formula	space group	method	result
monoclinic Ga4Mg7Sr3	C2/m	DFT (r2SCAN)	average QTAIM atomic volume of Sr 21.3 Å³; average QTAIM atomic volume of Mg 12.9 Å³; average QTAIM atomic volume of Ga 49.4 Å³
cubic Cu3TlS3	Pm-3n	DFT (r2SCAN)	average QTAIM atomic volume of Tl 28.1 Å³; average QTAIM atomic volume of Cu 12.8 Å³; average QTAIM atomic volume of S 22.3 Å³